ordered Ba0.5Sr0.5Al1.5Ga0.5O4 (space group P3, No. 143) by hybrid DFT (HSE06) → calculated band gap 5.74 eV
MoRh5 (space group P-62m, No. 189), cell parameters taken from MoPd5 by r²SCAN+SOC → density of states within about 0.2 eV of the Fermi level 1.173 states/eV per atom
SrCrO4 (space group I41/amd) by DFT (PBEsol) → energy of formation -2.47 eV per atom [experimental value: SrCrO4 (monoclinic, P21/c): formation enthalpy = -1435 kJ/mol]
Mg7S2Se3Te2 (space group R3m, No. 160) by DFT (r2SCAN) → volume 27.2 Å³ per atom
Zn5Se4Te (space group R3m) by PET-OMAD-S (machine-learned potential) → energy of formation -0.60 eV per atom
luzonite-type In0.75Ga0.25As (space group P-43m, No. 215) by DFT (r2SCAN) → energy of formation -0.39 eV per atom
KTlO2 (space group P-3m1, No. 164) by DFT (PBEsol) → lowest optical phonon at the zone centre (negative if imaginary) 68.78 cm⁻¹
AgCuCl6 (space group R-3, No. 148) by DFT (PBEsol) → bulk modulus 22 GPa
ZrO2 (space group P42/nmc), at 20 GPa by DD-RSH-CAM → calculated band gap 6.63 eV [experimental value: ZrO2 (tetragonal, P42/nmc) at ambient pressure: band gap = 5.8 eV]
Sc9Ni2Pd (space group Immm, No. 71) by DFT (PBEsol) → longitudinal speed of sound in a polycrystal 5.373 km/s, transverse speed of sound in a polycrystal 3.065 km/s, elastic Debye temperature 376.0 K
ordered In0.5Al0.25Ga0.25P0.5Sb0.5 (space group Cm, No. 8), (010) biaxial strain, ε = -2.4% by DFT (r2SCAN) (remark: without LO-TO splitting) → top optical phonon 370 cm⁻¹
Nb2Ru (space group I4/mmm, No. 139) by DFT (r2SCAN) → elastic constant C13 154.7 GPa, elastic constant C33 349.8 GPa, elastic constant C44 73.96 GPa, Poisson's ratio (Hill average) 0.368, longitudinal speed of sound in a polycrystal 5.732 km/s, transverse speed of sound in a polycrystal 2.615 km/s
Zr4In2BN (space group P-3m1, No. 164) by MACE-MPA-0 (machine-learned potential) → lowest optical phonon at the zone centre (negative if imaginary) 55.15 cm⁻¹
Y2ZrAg3 (space group P-3m1), on the lattice of Y2ZrRh3 by DFT (PBEsol) → resistivity times mean free path, ρλ (along c) 8.832 10⁻¹⁶ Ω m²
SeS2 (selenium disulphide) (space group C2, No. 5), [010] axis strained uniaxially by +0.5% by r²SCAN+D3(BJ) → volume 25.6 Å³ per atom
LiBa2AgBi2 (space group P-6m2, No. 187) by hybrid DFT (HSE06) → calculated smallest direct gap 0.359 eV
L12 TiRh3, [001] axis strained uniaxially by -3% by DFT (r2SCAN) → density 10.72 g/cm³, mean distance to the nearest neighbour 2.676 Å, shortest distance from Ti to its first shell of neighbours 2.676 Å, longest distance from Ti to its first shell of neighbours 2.730 Å, mean transverse strain 1.058 % [experimental value: unstrained TiRh3 (Pm-3m): density = 10.51 g/cm³]
TiCuAl2 (space group R3m, No. 160) by optB86b-vdW → density of states within about 0.2 eV of the Fermi level 0.429 states/eV per atom
TaAu5 (space group C2/m, No. 12), under biaxial strain of +3% in the (001) plane, other dimensions fixed by CHGNet 0.3.0 (machine-learned potential) (remark: doubtful: it relaxed to a cell whose proportions differ from the given one's by over 8%) → lowest optical phonon at the zone centre (negative if imaginary) 13.93 cm⁻¹
LiTaIrGa (space group F-43m, No. 216) by DFT (PBEsol) → static permittivity 31.5
ordered In0.75Ga0.25Sb0.25As0.75 (space group Amm2, No. 38), under biaxial strain of +3.6% in the (100) plane, other dimensions fixed by DFT (r2SCAN) → energy relative to the unstrained cell 27.71 meV/atom, mean in-plane stress, positive in tension 4.042 GPa
ordered Ba0.5Sr0.5Mg2 (space group F-43m, No. 216) by DFT (LDA) → volume 30.1 Å³ per atom
Hf4PtAg (space group P4/mmm, No. 123) by MACE-MPA-0 (machine-learned potential) (remark: without LO-TO splitting) → top optical phonon 162 cm⁻¹
Bi12SnO20 (space group I23, No. 197), -3.6% uniaxial deformation along [111], cell otherwise fixed by DFT (r2SCAN) → mean distance to the nearest neighbour 2.078 Å, shortest distance from O to its first shell of neighbours 1.954 Å, longest distance from O to its first shell of neighbours 2.246 Å